Task: estimate the GGA-PBEsol result for LaYTa2O8 (space group I-4) (remark: doubtful).
Answer: hole mass (harmonic mean over directions) 1.895 m_e